Calculated properties

| Compound | Space group | Theory | Interband ε2 (3 eV) | Interband ε2 (5 eV) |
|---|---|---|---|---|
| Pd3AuSb | C2/c | DFT (r2SCAN) | 10 | 7.1 |